HSE06 on r2SCAN geometries predicts that an H atom (neighbours Ga at 1.55 Å (which has 3 O); nearest O at 2.60 and 2.66 Å) at an O vacancy holding one H (charge -1; as H on metal; the missing O was bonded to 1 Ga and 2 Zn; nearest metals Ga at 1.6 Å, Zn at 2.4 Å, Zn at 2.8 Å, Zn at 3.3 Å and Ga at 3.3 Å) in InGaZnO4 in a low-density amorphous state at 5.53 g/cm³ (remark: such values missed their lab check, which had only other elements; a learned potential made the glass; metals trap two of the electrons, and in HSE06 such forms are almost never as stable as charge +1) has a ²H NMR quadrupolar coupling parameter C_Q of 0.078 MHz and an asymmetry parameter η of the electric field gradient tensor of 0.09.